Calculated properties

* rutile TiO2 with 4 interstitial H and 1 Ti vacancy in 16 formula units, most stable of the configurations tested, unstressed, P1 space group: r2SCAN+rVV10 (remark: not checked against measurements; the rutile cell can't hold a distortion that may lower it) average Ti bond length 1.950 Å, minimum bond length around Ti 1.777 Å, ECoN(Ti) 5.8, maximum deviation of titanium from its ideal crystallographic position 0.17 Å, maximum deviation of oxygen from its ideal crystallographic position 0.15 Å, average H bond length 0.981 Å
* anatase TiO2 with 2 Ti replaced by W and 1 Ti vacancy per 16 f.u., most stable of the configurations tested, unstressed, C2 space group: r2SCAN+rVV10 (remark: not checked against measurements) average Ti bond length 1.942 Å, minimum bond length around Ti 1.804 Å, ECoN(Ti) 5.8, maximum deviation of titanium from its ideal crystallographic position 0.12 Å, average W bond length 1.871 Å, minimum bond length around W 1.760 Å
* (Nd + Ta)-doped rutile TiO2 (16-f.u. cell, Ti sites substituted with 1 Nd and 1 Ta), lowest-energy configuration found, relaxed to zero stress, space group Cm: r2SCAN+rVV10 (remark: not checked against measurements; the rutile cell is partly reconstructed; the rutile cell can't hold a distortion that may lower it) average Ti bond length 1.955 Å, minimum bond length around Ti 1.821 Å, ECoN(Ti) 5.8, maximum deviation of titanium from its ideal crystallographic position 0.17 Å, average Nd bond length 2.283 Å, minimum bond length around Nd 2.219 Å
* (Lu + Ta)-doped rutile TiO2 (16-f.u. cell, Ti sites substituted with 1 Lu and 1 Ta), lowest-energy configuration found, relaxed to zero stress, space group Cm: r2SCAN+rVV10 (remark: not checked against measurements; the rutile cell can't hold a distortion that may lower it) average Ti bond length 1.956 Å, minimum bond length around Ti 1.868 Å, ECoN(Ti) 5.9, maximum deviation of titanium from its ideal crystallographic position 0.09 Å, average Lu bond length 2.134 Å, minimum bond length around Lu 2.129 Å